Simulation summary

ScTiCu4ZnAl (P4/mmm, no. 123) | DFT-r2SCAN | electron-phonon resistivity at 300 K 18.8 μΩ cm
Ni2GaSi (P4/mmm, no. 123) | DFT-PBEsol | electron-phonon resistivity at 300 K 10.3 μΩ cm